Computed values

According to DFT (LDA), an atomically thin sheet of HfSTe (bilayer, parallel stacking, S over Hf) has an electron work function of 5.5 eV.

At the PBE+D3(BJ) level, an atomically thin sheet of TaSe2 (bilayer, 0° twist, Se at the hollow site) shows an electron work function of 5.4 eV.

According to DFT (LDA), an atomically thin sheet of CoCl2 (double layer, interlayer rotation 180°, Cl over a subsurface Cl site) has an electron work function of 6.2 eV.

At the rSCAN level, an atomically thin sheet of NbSSe (bilayer, parallel stacking, Se over S) (remark: doubtful) shows an electron work function of 6.1 eV.

According to HSEsol, an atomically thin sheet of GeSb2STe3 (bilayer, 0° twist, Te atop Te) (remark: doubtful: the step to a band edge, which was taken from another method's bands, may not hold here) has an electron work function of 4.3 eV.

At the PBE+D3(BJ) level, a sheet of Cd2AsBr (two layers, turned 180°, Cd over Cd) (remark: doubtful) shows an electron work function of 4.5 eV.

At the DFT (LDA) level, an atomically thin sheet of NbNBr (bilayer, 180° twist, Br on top of Br) (remark: doubtful) shows an electron work function of 5.0 eV.

At the PBE+D3(BJ)+SOC level, an atomically thin sheet of GaCBr (bilayer, 0° twist, Br atop Br) shows an electron work function of 5.5 eV.

At the rev-vdW-DF2 level, an atomically thin sheet of B2CTe (remark: doubtful) shows an electron work function of 3.2 eV.

According to LDA+SOC, a sheet of BSb (two layers, turned 180°, Sb over Sb) (remark: doubtful) has an electron work function of 4.6 eV.

According to rev-vdW-DF2, an atomically thin sheet of GeSc2Se2Te2 (bilayer, parallel stacking, Se over Te) (remark: doubtful) has an electron work function of 5.4 eV.

According to DFT-r2SCAN, an atomically thin sheet of NbS2 (bilayer, 180° twist, S above a hollow site) has an electron work function of 6.3 eV.

According to DFT-PBE, an atomically thin sheet of FeBr2 (bilayer, 180° twist, Br on top of Br) has an electron work function of 5.1 eV.

At the PBE+D3(BJ) level, a sheet of Al2GeI2 shows an electron work function of 4.5 eV.

According to DFT (LDA), an atomically thin sheet of MoSTe (bilayer, one layer rotated by 180°, S directly above Te) (remark: doubtful) has an electron work function of 3.5 eV.

At the DFT (LDA) level, an atomically thin sheet of MgSiS3 (remark: doubtful) shows an electron work function of 5.2 eV.